First-principles data

24R-SiC | LDA | hole effective mass (harmonic mean over directions) 0.642 m₀ [experimental value: SiC (4H, P63mc): hole mass = 1 m_e (density-of-states)]
BaPt2Te3 (P41212) | PBE (remark: doubtful) | hole effective mass (harmonic mean over directions) 0.549 m₀